Calculated properties

DFT (PBE) gives Ti2MnAl [F-43m, no. 216] a net magnetic moment of 0.00 μB/atom.

DFT (PBE) predicts that CoCl2 [Pa-3, no. 205] has a net magnetic moment of 0.00 μB/atom.

DFT (PBE) gives ThTi2Si2C [P4/mmm] a net magnetic moment of 0.00 μB/atom.

r2SCAN meta-GGA gives TiP2O6 [R-3, no. 148] a net magnetic moment of 0.00 μB/atom.

r2SCAN meta-GGA gives BaLaScO4 [P4/nmm, no. 129] a net magnetic moment of 0.00 μB/atom.

r2SCAN meta-GGA predicts that NaRhGeO4 [P2_1/m, no. 11] has a net magnetic moment of 0.00 μB/atom.

r2SCAN meta-GGA gives LiTa2WAu2 [C2/m, no. 12] a net magnetic moment of 0.00 μB/atom.

r2SCAN meta-GGA predicts that Ca16Pd3SnO24 [R-3] has a net magnetic moment of 0.00 μB/atom.

r2SCANh predicts that Li2Be2GeO5 [Pna2_1, no. 33] has a net magnetic moment of 0.00 μB/atom.

r2SCAN meta-GGA predicts that P2O5 [Fdd2, no. 43] has a net magnetic moment of 0.00 μB/atom.

r2SCAN meta-GGA gives Zr2MnGa3 [P6_3/mmc, no. 194] a net magnetic moment of 0.00 μB/atom.

r2SCAN meta-GGA gives LiTaWO6 [Immm] a net magnetic moment of 0.00 μB/atom.

r2SCAN meta-GGA predicts that RbCuF4 [P-62m] has a net magnetic moment of 0.00 μB/atom.

DFT (PBE) gives SrPtAl4Si2 [P4/mmm, no. 123] a net magnetic moment of 0.00 μB/atom.

r2SCAN+U predicts that Li3V2O5 [C2/m, no. 12] has a net magnetic moment of 0.00 μB/atom.

r2SCAN meta-GGA predicts that VCrNiGa [F-43m, no. 216] has a net magnetic moment of 0.01 μB/atom.